Q: What does r2SCAN give for Al3 Mg1 Ni2 in #123?
A: The unscreened Drude plasma energy is 6.19 eV, the minimum principal-axis bare plasma energy ħω_p,min is 5.20 eV, the energy of the lowest plasmon mode is 16.71 eV, the plasmonic quality factor −ε_1/ε_2 at 633 nm is 0.51, the total solar absorptance of an opaque surface is 33 % and the luminous transmittance T_lum for a 10 nm thin film is 28 %.